Relaxed structures from a DFT study of Cd on Al's site at the Al core of the 90° Shockley partial in AlSb (F-43m)

They can include metastable forms and reference structures, such as a clean host or a free molecule. Learned potentials proposed many of the starting structures, and made any amorphous part.

The defect in the dipole's cell (Al287CdSb288, net moment 1 μB), relaxed in r2SCAN:
576
Lattice="21.3824 -21.4636 0.0156 23.9224 21.4636 -0.0279 0 0 17.4789" pbc="T T T"
Sb 22.258 -18.337 0.016
Al 24.755 -17.43 0.024
Sb 17.07 -14.752 0.013
Sb 24.638 -14.754 0.015
Al 19.598 -13.856 0.016
Al 27.122 -13.807 0.011
Sb 11.952 -11.192 0.022
Sb 19.562 -11.175 0.012
Sb 27.09 -11.145 0.006
Al 22.088 -10.283 0.01
Sb 22.123 -7.605 0.009
Sb 29.619 -7.595 0.003
Al 9.387 -6.665 0.02
Al 17.088 -6.717 0.002
Al 24.645 -6.699 0.007
Al 32.132 -6.735 0.021
Sb 32.181 -4.068 0.015
Sb 9.31 -3.978 0.021
Sb 17.221 -4.035 0
Sb 24.769 -4.023 0.008
Al 4.195 -3.116 0.019
Al 19.789 -3.142 -0.001
Al 27.292 -3.103 0
Sb 20.138 -0.476 0.002
Al 1.262 0.457 0.029
Al 22.675 0.459 -0.006
Al 15.485 0.675 0.022
Sb 23.012 3.123 -0.001
Sb 30.658 3.097 -0.008
Sb 38.587 3.083 0.008
Al 25.558 4.038 0.002
Al 41.109 4.033 -0.009
Al 18.078 4.057 -0.008
Sb 33.316 6.626 0.026
Sb 18.171 6.717 -0.001
Sb 25.682 6.715 0.002
Al 20.685 7.601 -0.004
Al 28.222 7.603 0.008
Al 35.859 7.559 -0.003
Sb 13.215 10.272 -0.015
Sb 20.719 10.271 0
Sb 28.266 10.286 0.002
Al 15.721 11.132 0.022
Al 23.225 11.182 -0.006
Al 30.802 11.178 0.013
Sb 23.194 13.859 -0.012
Sb 30.785 13.868 -0.002
Al 18.189 14.678 -0.015
Al 25.706 14.761 -0.011
Sb 25.601 17.438 -0.02
Al 20.558 18.312 -0.02
Sb 3.824 -0.448 0.105
Al 8.884 0.46 0.06
Al 33.275 3.913 0.07
Sb 15.697 13.787 0.061
Al 34.7 -3.276 0.181
Sb 35.213 -0.663 0.663
Sb 37.865 -0.658 1.915
Cd 12.117 0.682 1.903
Sb 13.285 -3.924 2.044
Al 13.25 -6.63 2.131
Al 15.91 -3.133 2.149
Sb 31.288 -0.485 2.125
Sb 11.843 3.398 2.137
Al 9.463 7.67 2.133
Sb 18.494 -18.324 2.191
Al 21.006 -17.422 2.2
Sb 20.876 -14.749 2.196
Sb 28.367 -14.717 2.177
Al 15.749 -13.903 2.197
Al 23.387 -13.854 2.197
Sb 15.746 -11.199 2.192
Sb 23.344 -11.179 2.191
Sb 30.822 -11.147 2.172
Al 10.689 -10.252 2.211
Al 18.286 -10.293 2.198
Al 25.851 -10.269 2.194
Al 33.346 -10.342 2.183
Sb 33.337 -7.699 2.185
Sb 18.328 -7.602 2.204
Sb 25.88 -7.598 2.189
Sb 10.7 -7.539 2.205
Al 20.872 -6.713 2.195
Al 28.391 -6.703 2.184
Sb 5.522 -3.984 2.21
Sb 21.001 -4.032 2.201
Sb 28.487 -4.031 2.182
Al 38.26 -3.293 2.173
Al 31.002 -3.161 2.196
Al 23.545 -3.118 2.19
Al 8.053 -3.03 2.245
Sb 16.355 -0.466 2.228
Sb 23.853 -0.448 2.193
Al 5.175 0.471 2.245
Al 18.93 0.451 2.175
Al 26.4 0.477 2.154
Al 42.826 0.476 2.154
Sb 4.622 3.119 2.189
Sb 19.248 3.114 2.18
Sb 26.813 3.135 2.185
Al 37.173 3.882 2.185
Al 21.779 4.023 2.18
Al 29.399 4.005 2.188
Al 7.079 4.085 2.155
Al 14.338 4.158 2.215
Sb 37.127 6.603 2.176
Sb 21.911 6.697 2.183
Sb 29.492 6.693 2.192
Sb 14.448 6.798 2.183
Al 16.959 7.614 2.193
Al 24.431 7.613 2.185
Al 32.054 7.55 2.22
Sb 16.976 10.267 2.201
Sb 24.481 10.293 2.182
Sb 32.085 10.26 2.197
Al 19.473 11.161 2.186
Al 27.005 11.197 2.184
Sb 19.438 13.828 2.181
Sb 26.989 13.881 2.178
Al 21.929 14.74 2.175
Al 29.517 14.792 2.185
Sb 21.818 17.413 2.162
Al 24.306 18.329 2.162
Sb 23.964 21.001 2.173
Al 35.833 -6.849 2.285
Sb 34.522 3.025 2.305
Sb 35.796 -4.201 2.392
Sb 7.815 -0.342 2.391
Al 33.755 0.444 2.597
Al 38.922 0.448 4.202
Al 12.144 -3.109 4.332
Sb 12.784 -0.531 4.261
Sb 41.513 -0.461 4.267
Sb 27.574 -0.446 4.347
Al 30.09 0.456 4.279
Sb 15.534 3.124 4.348
Sb 38.564 3.106 4.347
Al 41.106 4.021 4.338
Sb 10.691 6.871 4.34
Sb 25.581 17.426 4.349
Al 20.558 18.335 4.335
Sb 22.265 -18.336 4.382
Al 24.762 -17.431 4.389
Sb 17.067 -14.764 4.374
Sb 24.632 -14.76 4.381
Al 19.597 -13.867 4.378
Al 27.128 -13.857 4.378
Sb 11.956 -11.199 4.389
Sb 19.566 -11.186 4.375
Sb 27.076 -11.191 4.374
Al 14.484 -10.251 4.368
Al 22.091 -10.29 4.375
Al 29.574 -10.303 4.364
Sb 29.57 -7.654 4.369
Sb 22.13 -7.612 4.372
Sb 14.501 -7.54 4.351
Al 32.094 -6.88 4.371
Al 17.06 -6.671 4.38
Al 24.65 -6.7 4.371
Al 9.445 -6.572 4.399
Sb 32.084 -4.248 4.359
Sb 39.492 -4.098 4.384
Sb 17.148 -3.974 4.386
Sb 24.774 -4.026 4.368
Sb 9.467 -3.842 4.413
Al 4.165 -3.127 4.38
Al 19.74 -3.119 4.375
Al 27.296 -3.117 4.364
Sb 3.826 -0.453 4.365
Sb 20.058 -0.448 4.417
Al 1.289 0.464 4.352
Al 22.634 0.461 4.383
Sb 23.011 3.124 4.365
Sb 30.652 3.094 4.396
Sb 8.227 3.27 4.39
Al 18.044 4.012 4.375
Al 25.557 4.039 4.363
Al 10.678 4.239 4.36
Sb 33.315 6.632 4.433
Sb 18.163 6.682 4.374
Sb 25.688 6.719 4.367
Al 20.672 7.584 4.37
Al 28.229 7.615 4.369
Al 35.866 7.551 4.37
Al 13.209 7.662 4.37
Sb 13.21 10.307 4.372
Sb 20.713 10.255 4.366
Sb 28.283 10.305 4.367
Al 15.731 11.118 4.394
Al 23.218 11.172 4.368
Al 30.823 11.212 4.373
Sb 15.718 13.762 4.427
Sb 23.187 13.848 4.36
Sb 30.833 13.917 4.366
Al 18.191 14.698 4.373
Al 25.695 14.75 4.359
Al 15.229 0.457 4.473
Al 33.282 3.924 4.493
Al 34.511 -3.305 4.571
Al 8.849 0.687 4.729
Sb 34.002 -0.683 5.087
Al 11.156 0.665 5.93
Sb 31.367 -0.659 6.329
Sb 37.93 -0.508 6.442
Sb 15.77 -11.166 6.548
Sb 18.347 -7.594 6.546
Sb 21.018 -4.028 6.543
Al 30.965 -3.289 6.539
Al 38.229 -3.189 6.546
Sb 23.9 -0.448 6.545
Al 26.436 0.485 6.547
Al 42.792 0.457 6.46
Sb 11.892 3.199 6.466
Al 14.381 4.069 6.541
Sb 14.428 6.73 6.538
Al 9.454 7.684 6.538
Sb 19.447 13.804 6.543
Sb 26.968 13.856 6.545
Al 21.929 14.749 6.54
Al 29.491 14.753 6.546
Sb 21.818 17.427 6.523
Al 24.308 18.34 6.53
Sb 23.977 21.017 6.504
Sb 18.466 -18.339 6.554
Al 20.986 -17.438 6.564
Sb 20.863 -14.762 6.565
Sb 28.353 -14.704 6.587
Al 15.797 -13.855 6.561
Al 23.376 -13.866 6.566
Sb 23.334 -11.19 6.563
Sb 30.818 -11.132 6.562
Al 10.691 -10.257 6.575
Al 18.307 -10.277 6.556
Al 25.84 -10.283 6.557
Al 33.338 -10.312 6.575
Sb 33.334 -7.665 6.582
Sb 25.864 -7.615 6.558
Sb 10.703 -7.546 6.579
Al 35.844 -6.846 6.62
Al 20.887 -6.706 6.552
Al 28.375 -6.739 6.558
Al 13.26 -6.65 6.574
Sb 28.446 -4.077 6.558
Sb 5.468 -4.034 6.562
Sb 13.317 -3.953 6.588
Al 7.976 -3.072 6.575
Al 15.915 -3.055 6.605
Al 23.563 -3.114 6.552
Al 4.899 0.452 6.614
Al 18.832 0.45 6.632
Sb 4.59 3.128 6.574
Sb 19.264 3.108 6.558
Sb 26.803 3.146 6.554
Al 21.787 4.019 6.553
Al 29.373 4.028 6.556
Al 37.277 4.004 6.57
Al 7.05 4.098 6.595
Sb 21.915 6.696 6.554
Sb 29.483 6.711 6.56
Sb 37.191 6.691 6.552
Al 16.939 7.585 6.559
Al 24.434 7.604 6.554
Al 32.036 7.588 6.589
Sb 16.97 10.241 6.572
Sb 24.477 10.281 6.552
Sb 32.078 10.285 6.565
Al 19.47 11.141 6.55
Al 27 11.176 6.553
Sb 35.815 -4.197 6.679
Sb 7.385 -0.446 6.663
Sb 34.737 3.08 6.676
Sb 16.239 -0.379 6.776
Al 35.485 0.489 6.947
Sb 11.108 -0.444 8.395
Al 11.787 -3.045 8.647
Al 39.156 0.433 8.602
Sb 19.566 -11.177 8.745
Sb 27.085 -11.14 8.749
Al 14.501 -10.29 8.744
Al 22.091 -10.281 8.747
Al 29.589 -10.243 8.743
Sb 14.55 -7.601 8.727
Sb 22.13 -7.6 8.742
Sb 29.618 -7.582 8.75
Al 17.098 -6.707 8.739
Al 24.653 -6.693 8.744
Sb 39.491 -4.126 8.703
Sb 17.232 -4.028 8.729
Sb 24.786 -4.013 8.74
Al 19.797 -3.133 8.739
Al 27.317 -3.101 8.744
Sb 20.187 -0.473 8.727
Sb 41.673 -0.467 8.684
Sb 27.76 -0.441 8.666
Al 22.711 0.46 8.731
Al 30.363 0.453 8.653
Sb 8.296 3.127 8.741
Sb 23.027 3.127 8.738
Sb 30.691 3.115 8.714
Sb 38.588 3.078 8.744
Sb 15.633 3.271 8.735
Al 25.566 4.039 8.745
Al 41.111 4.027 8.728
Al 10.733 4.127 8.662
Al 18.124 4.092 8.74
Sb 18.2 6.744 8.744
Sb 25.685 6.715 8.743
Sb 10.701 6.78 8.695
Al 13.206 7.625 8.721
Al 20.702 7.624 8.739
Al 35.869 7.566 8.738
Sb 13.208 10.273 8.731
Sb 20.727 10.288 8.741
Sb 28.263 10.279 8.743
Al 23.23 11.191 8.736
Sb 23.191 13.865 8.729
Sb 30.769 13.854 8.74
Al 18.19 14.677 8.719
Al 25.701 14.761 8.731
Sb 25.587 17.436 8.721
Al 20.561 18.316 8.711
Sb 22.239 -18.34 8.757
Al 24.732 -17.429 8.765
Sb 17.072 -14.757 8.75
Sb 24.627 -14.752 8.756
Al 19.6 -13.859 8.752
Al 27.11 -13.803 8.753
Sb 11.958 -11.188 8.763
Al 9.369 -6.682 8.763
Al 32.136 -6.736 8.763
Sb 32.196 -4.064 8.765
Sb 9.273 -4.002 8.77
Al 4.176 -3.122 8.759
Sb 3.786 -0.456 8.841
Al 8.624 0.435 8.837
Al 1.236 0.453 8.768
Al 33.301 3.946 8.809
Sb 33.322 6.65 8.764
Al 28.224 7.598 8.751
Al 15.721 11.116 8.755
Al 30.797 11.168 8.755
Sb 15.703 13.767 8.786
Al 34.725 -3.283 8.915
Al 15.081 0.684 9.032
Sb 35.265 -0.671 9.375
Al 12.732 0.681 10.153
Sb 37.883 -0.669 10.665
Sb 13.326 -3.907 10.766
Sb 11.931 3.186 10.818
Sb 18.487 -18.328 10.935
Al 20.998 -17.423 10.945
Sb 20.872 -14.749 10.938
Sb 28.355 -14.711 10.918
Al 15.757 -13.906 10.938
Al 23.382 -13.851 10.939
Sb 15.757 -11.206 10.933
Sb 23.343 -11.174 10.932
Sb 30.818 -11.15 10.914
Al 18.295 -10.297 10.934
Al 25.849 -10.26 10.936
Al 33.337 -10.331 10.926
Sb 33.329 -7.686 10.938
Sb 18.344 -7.608 10.932
Sb 25.885 -7.587 10.931
Sb 10.71 -7.531 10.941
Al 20.885 -6.712 10.932
Al 28.394 -6.682 10.93
Al 13.263 -6.616 10.863
Sb 21.027 -4.031 10.93
Sb 28.509 -4.01 10.932
Al 38.273 -3.306 10.909
Al 15.967 -3.08 10.885
Al 23.572 -3.111 10.928
Sb 16.561 -0.458 10.934
Sb 31.366 -0.473 10.915
Sb 23.948 -0.446 10.905
Al 19.05 0.448 10.928
Al 26.515 0.465 10.88
Al 42.811 0.471 10.897
Sb 4.596 3.118 10.929
Sb 19.297 3.12 10.92
Sb 26.838 3.133 10.918
Al 37.18 3.889 10.924
Al 21.808 4.033 10.926
Al 29.423 3.992 10.937
Al 7.049 4.091 10.887
Al 14.372 4.17 10.88
Sb 37.135 6.608 10.916
Sb 21.925 6.706 10.923
Sb 29.504 6.684 10.928
Sb 14.447 6.808 10.923
Al 16.961 7.619 10.927
Al 24.44 7.617 10.927
Al 9.458 7.665 10.867
Sb 16.974 10.27 10.943
Sb 24.482 10.295 10.923
Sb 32.091 10.265 10.938
Al 19.471 11.167 10.925
Al 27.005 11.193 10.926
Sb 19.433 13.833 10.922
Sb 26.98 13.875 10.919
Al 21.925 14.745 10.915
Al 29.505 14.781 10.927
Sb 21.81 17.417 10.902
Al 24.298 18.331 10.906
Sb 23.956 21.004 10.925
Al 10.695 -10.246 10.952
Al 35.841 -6.882 11.009
Sb 5.494 -4 10.952
Al 31.033 -3.145 10.958
Al 8.017 -3.049 10.991
Al 5.087 0.462 11.008
Sb 34.538 3.051 11.033
Al 32.061 7.555 10.966
Sb 35.827 -4.247 11.101
Sb 7.675 -0.378 11.173
Al 33.863 0.455 11.31
Sb 12.794 -0.412 12.658
Al 12.17 -3.013 13.005
Sb 41.506 -0.461 13.017
Al 38.911 0.444 12.965
Sb 15.553 3.127 13.037
Al 10.708 4.157 13.005
Sb 10.706 6.808 13.036
Sb 22.26 -18.334 13.129
Al 24.758 -17.428 13.135
Sb 17.068 -14.768 13.119
Sb 24.63 -14.756 13.124
Al 19.596 -13.867 13.121
Al 27.124 -13.848 13.119
Sb 11.959 -11.198 13.128
Sb 19.568 -11.186 13.117
Sb 27.077 -11.181 13.115
Al 14.488 -10.255 13.103
Al 22.092 -10.287 13.118
Al 29.574 -10.282 13.099
Sb 22.136 -7.608 13.114
Sb 29.577 -7.631 13.112
Sb 14.513 -7.546 13.075
Al 32.094 -6.825 13.121
Al 17.078 -6.691 13.109
Al 24.655 -6.692 13.116
Al 9.458 -6.553 13.129
Sb 32.118 -4.19 13.133
Sb 39.489 -4.1 13.132
Sb 17.188 -4.003 13.099
Sb 24.79 -4.018 13.112
Sb 9.493 -3.817 13.134
Al 4.159 -3.128 13.128
Al 19.775 -3.126 13.108
Al 27.315 -3.103 13.122
Sb 20.193 -0.466 13.136
Sb 27.643 -0.44 13.105
Al 30.193 0.418 13.142
Al 1.279 0.463 13.117
Al 15.28 0.451 13.053
Al 22.737 0.458 13.111
Sb 23.037 3.128 13.109
Sb 30.664 3.083 13.145
Sb 38.556 3.104 13.093
Sb 8.227 3.265 13.1
Al 18.057 4.02 13.088
Al 25.581 4.037 13.106
Al 41.099 4.016 13.085
Sb 18.168 6.69 13.108
Sb 25.701 6.719 13.105
Al 20.676 7.59 13.104
Al 28.241 7.615 13.107
Al 35.868 7.551 13.11
Al 13.202 7.667 13.096
Sb 13.203 10.31 13.111
Sb 20.713 10.261 13.105
Sb 28.291 10.306 13.105
Al 15.727 11.118 13.135
Al 23.217 11.175 13.107
Al 30.83 11.219 13.114
Sb 23.183 13.851 13.101
Sb 30.843 13.927 13.103
Al 18.186 14.697 13.115
Al 25.692 14.751 13.101
Sb 25.575 17.426 13.092
Al 20.553 18.335 13.08
Sb 3.815 -0.454 13.16
Al 33.284 3.916 13.235
Sb 33.321 6.628 13.175
Sb 15.713 13.763 13.173
Al 34.584 -3.299 13.263
Al 8.821 0.676 13.418
Sb 34.241 -0.702 13.659
Al 11.201 0.711 14.441
Sb 31.496 -0.555 15.232
Sb 37.956 -0.505 15.225
Al 42.787 0.457 15.211
Sb 11.87 3.214 15.179
Al 14.351 4.075 15.187
Al 9.465 7.674 15.228
Sb 18.466 -18.338 15.301
Al 20.986 -17.435 15.31
Sb 20.864 -14.759 15.31
Sb 28.363 -14.704 15.318
Al 15.791 -13.857 15.302
Al 23.378 -13.862 15.31
Sb 15.767 -11.167 15.288
Sb 23.337 -11.185 15.305
Sb 30.823 -11.139 15.279
Al 10.694 -10.251 15.312
Al 18.305 -10.282 15.299
Al 25.844 -10.274 15.298
Al 33.338 -10.303 15.312
Sb 33.333 -7.657 15.32
Sb 18.347 -7.6 15.29
Sb 25.872 -7.604 15.302
Sb 10.71 -7.536 15.31
Al 20.887 -6.712 15.296
Al 28.382 -6.711 15.301
Al 13.264 -6.636 15.279
Sb 5.489 -4.022 15.299
Sb 21.022 -4.034 15.289
Sb 28.481 -4.049 15.309
Sb 13.325 -3.93 15.265
Al 30.982 -3.153 15.293
Al 38.231 -3.186 15.298
Al 8.007 -3.067 15.304
Al 15.939 -3.137 15.312
Al 23.566 -3.117 15.294
Sb 16.35 -0.466 15.304
Sb 23.913 -0.452 15.305
Al 18.937 0.451 15.303
Al 26.443 0.478 15.29
Sb 4.614 3.132 15.308
Sb 19.254 3.115 15.286
Sb 26.812 3.142 15.3
Al 21.789 4.021 15.289
Al 29.383 4.029 15.301
Al 37.26 3.994 15.314
Al 7.077 4.099 15.32
Sb 14.426 6.733 15.264
Sb 21.915 6.697 15.289
Sb 29.487 6.712 15.301
Sb 37.186 6.684 15.294
Al 16.936 7.589 15.289
Al 24.438 7.604 15.289
Al 32.041 7.584 15.33
Sb 16.965 10.247 15.317
Sb 24.48 10.282 15.289
Sb 32.083 10.285 15.305
Al 19.468 11.14 15.29
Al 27.004 11.18 15.289
Sb 19.443 13.804 15.286
Sb 26.977 13.861 15.282
Al 21.926 14.748 15.283
Al 29.502 14.763 15.283
Sb 21.814 17.426 15.269
Al 24.305 18.34 15.276
Sb 23.97 21.016 15.263
Al 35.842 -6.831 15.367
Sb 35.813 -4.186 15.426
Sb 7.485 -0.433 15.449
Al 4.97 0.462 15.377
Sb 34.725 3.054 15.419
Al 35.489 0.463 15.66
Sb 11.481 -0.408 16.932
Al 11.836 -3.041 17.353
Sb 41.68 -0.471 17.438
Al 30.217 0.438 17.361
Al 39.178 0.446 17.36
Al 10.718 4.189 17.376
Sb 10.697 6.828 17.41
Al 14.492 -10.282 17.479
Al 29.596 -10.256 17.469
Sb 14.533 -7.586 17.455
Sb 39.487 -4.127 17.455
Sb 27.647 -0.441 17.466
Sb 8.32 3.124 17.471
Sb 15.511 3.289 17.459
Al 13.214 7.625 17.455
